DFT results

According to DFT (PBEsol), AlVC2 [No. 160] has a lattice parameter a of 3.253 Å, a lattice constant c of 15.32 Å, a mass per unit volume of 3.618 g/cc, an average distance from each atom to its closest neighbor of 1.892 Å and a minimum distance between any two atoms of 1.807 Å.
According to DFT (PBE), FeNiTi2O6 [No. 146] has a highest spin moment of any atom of 3.502 μB.